Simulation summary

Ge4Si5C3 in P3m1 / GGA-PBEsol / average DOS within approximately ±0.4 eV of the Fermi level: 0.205 states/eV per atom
Ca5Au2Sn in Fmmm, Pt substituting for Au, 1 in 8 / HSE / average DOS within approximately ±0.4 eV of the Fermi level: 0.473 states/eV per atom